First-principles data

crystal  symmetry  system  theory  result
zinc-blende magnesium selenide  F$\bar{4}$3m  type: rock salt  the RPA on a second structure type (on r2SCAN's orbitals)  relative energy of the rocksalt phase in the random-phase approximation -11 meV/atom
lithium astatide  P6$_{3}$mc  -  the RPA on a second structure type (on r2SCAN's orbitals)  relative energy of the rocksalt phase in the random-phase approximation 1 meV/atom; magnitude of the RPA total-energy difference relative to the rocksalt (B1) phase 1 meV/atom
germanium monosulfide  P6$_{3}$mc  type: rock salt  the RPA on a second structure type (on r2SCAN's orbitals)  relative energy of the rocksalt phase in the random-phase approximation 55 meV/atom